DFT results

When the Sn(Si)-Ga(Si) complex in c-silicon (charge 0, spin 1/2, about C3v symmetry, nucleus: Si with 4 Si at 2.35 to 2.36 Å, 5.97 Å from the atom with the most spin, mean of 3 alike) is calculated with DD-PBE0 on HSE06 geometries (remark: probably depends on the cell's size), the net spin within the atom's Voronoi cell is 0.027 electrons.